{"compound": "SnGe3Se2Te2", "space_group": "R3m", "system": "neutral Ge-on-Te antisite (3-fold site), 32-atom cell, from the pure elements", "method": "vdW-DF-cx", "remark": "doubtful: it includes the strain energy of another functional's geometry", "energy of formation [eV]": 1.28}